r²SCANh run on ScSbS2 (space group No. 1) finished: theoretical Eg^dir = 1.830 eV
EAM (force field) run on intermetallic Au2Al (space group No. 225) finished: volume per atom = 18.7 Å³ per atom
r²SCAN run on MnFe2Si (space group Fm-3m), -1.6% biaxial strain in the (110) plane (remark: without LO-TO splitting) finished: top zone-centre optical mode = 385 cm-1
PBEsol+D3(BJ) run on K4CaSnSe2Te2 (space group Pm) finished: theoretical Eg^dir = 1.301 eV